LAK predicts that Pb$_{2}$CdSnTe$_{4}$ (Cccm) has a N(E) within ~0.4 eV of E$_{F}$ of 0.066 states/eV per atom.
PBEsol predicts that Nb$_{6}$Mn$_{7}$ (R-3m) has a N(E) within ~0.4 eV of E$_{F}$ of 1.339 states/eV per atom.
r2SCAN+D3(BJ) gives Hf$_{3}$ZrSe$_{3}$Te$_{5}$ (P3m1) (at 4 GPa) a N(E) within ~0.4 eV of E$_{F}$ of 0.218 states/eV per atom.
PBEsol predicts that Hf$_{2}$Ta$_{3}$Al$_{6}$ (Cmmm) (using the Ta$_{3}$W$_{2}$Al$_{6}$ cell parameters) has a N(E) within ~0.4 eV of E$_{F}$ of 0.656 states/eV per atom.
r2SCAN+SOC predicts that Sn$_{4}$Ta$_{4}$TeSe$_{3}$ (I4mm) ((001) plane strained biaxially by +2%) has a N(E) within ~0.4 eV of E$_{F}$ of 0.389 states/eV per atom.
PBEsol predicts that AgAuAl (Amm2) has a N(E) within ~0.4 eV of E$_{F}$ of 0.245 states/eV per atom and a ΔE vs. Fmm2 order of 7.391 meV/atom.
PBEsol gives MoWIr6Ge8 (R3) a N(E) within ~0.4 eV of E$_{F}$ of 0.501 states/eV per atom.
rev-vdW-DF2 predicts that TaTi$_{3}$Se$_{6}$Te$_{2}$ (P-6m2) (using the TaMo$_{3}$Se$_{6}$Te$_{2}$ cell parameters) has a N(E) within ~0.4 eV of E$_{F}$ of 0.594 states/eV per atom.
HSE06 gives Sc6SnTe4S (C2/m) a N(E) within ~0.4 eV of E$_{F}$ of 0.439 states/eV per atom.
LDA gives HfTi$_{2}$VO$_{8}$ (C222) (under biaxial strain of +1.6% in the (100) plane, other dimensions fixed) a N(E) within ~0.4 eV of E$_{F}$ of 0.331 states/eV per atom, a spin polarization ratio near the Fermi energy of 86.73 % and a largest local magnetic moment (spin contribution) of 0.880 Bohr magnetons.
BEEF-vdW predicts that CoPd4 (I4/mmm) (spins up-up-down) has a N(E) within ~0.4 eV of E$_{F}$ of 1.485 states/eV per atom, a spin polarization ratio near the Fermi energy of -16.19 %, a largest local magnetic moment (spin contribution) of 2.010 Bohr magnetons and an energy relative to the state initialized with parallel spins of 195.7 meV per Co atom.
r2SCAN+rVV10 gives Cu$_{5}$In$_{2}$ (Cccm) a N(E) within ~0.4 eV of E$_{F}$ of 0.301 states/eV per atom.
MS-PBEl predicts that FeSi$_{5}$ (I4/mcm) ((001) plane strained biaxially by -1%) has a N(E) within ~0.4 eV of E$_{F}$ of 0.469 states/eV per atom, a ΔE vs. the undeformed cell of 2.737 meV/atom and a mean in-plane stress (negative in compression) of -3.458 GPa.
PBEsol gives MgAg$_{2}$TeSe$_{4}$ (Cmmm) a N(E) within ~0.4 eV of E$_{F}$ of 0.508 states/eV per atom and an energy measured from that of the Imma ordering with an unlike-pair fraction of 46% of 103.3 meV/atom.
r²SCAN gives C12H16Cl2AuN4O8 (P-1, #2) a N(E) within ~0.4 eV of E$_{F}$ of 0.066 states/eV per atom.
PBEsol predicts that Mn2FePtNi8 (Cm) has a N(E) within ~0.4 eV of E$_{F}$ of 0.903 states/eV per atom, a spin polarization ratio near the Fermi energy of -4.96 %, a Voigt–Reuss–Hill shear modulus of 108.5 GPa, an aggregate Young's modulus Y (VRH) of 278.4 GPa, a largest local magnetic moment (spin contribution) of 3.227 Bohr magnetons and a Voigt-Reuss-Hill Poisson ratio ν$_{VRH}$ of 0.284.